Computed values

rVV10 run on ScSeCl (Pmmn, No. 59) finished: lowest optical phonon at the zone centre (negative if imaginary) = 81.96 cm⁻¹
PBEsol run on RhPt intermetallic (I4_1/amd, No. 141), (110) surface, film thickness 9.5 Å finished: work function = 5.06 eV
PBEsol run on Mg2Pd3Sn2 intermetallic (R3m, No. 160) finished: formation energy = -0.66 eV/atom
rev-vdW-DF2 run on HfZr2TaSe8 (P2/m) finished: density of states within about 0.4 eV of the Fermi level = 0.307 states/eV per atom
r²SCAN+SOC run on Ir4Ga3Al (P4/mmm), neutral He interstitial, 32-atom cell (remark: doubtful) finished: density of states within about 0.4 eV of the Fermi level = 0.243 states/eV per atom
r²SCAN+SOC run on MgTi2Sn intermetallic (P4/mmm, No. 123), neutral magnesium vacancy defect (VMg), 32-atom host supercell, chemical potentials taken from the elemental phases finished: formation energy = 1.46 eV
PBEsol run on uranium tungsten boride UWB4 (Cmmm, No. 65), neutral tungsten vacancy defect (VW), 24-atom host supercell, chemical potentials taken from the elemental phases finished: formation energy = 2.42 eV
r2SCAN run on Zr3Ir (C2), Cu substituting for Ir, 1 in 8 finished: density of states within about 0.4 eV of the Fermi level = 1.083 states/eV per atom
r2SCAN run on barium nickel gold phosphide BaNiAuP (P4/nmm, No. 129), (100) surface, film thickness 5.8 Å finished: work function = 3.00 eV
GAM run on Ti2VMo2 intermetallic (R-3m, No. 166), (0001) surface, film thickness 4.5 Å (remark: doubtful: it includes the strain energy of another functional's geometry) finished: surface energy = 2.87 J/m2
r2SCAN run on α-Ga2O3 (R-3c, No. 167), copper-for-gallium substitution (CuGa), substituted fraction x = 1/16 finished: lattice constant a = 4.984 Å, lattice constant c = 13.44 Å, mean distance from the doped site to its 6 nearest neighbours = 2.001 Å, change in volume per atom = -0.051 %
BLYP run on Ti2WP2 (P4/mbm) finished: formation energy = -0.70 eV/atom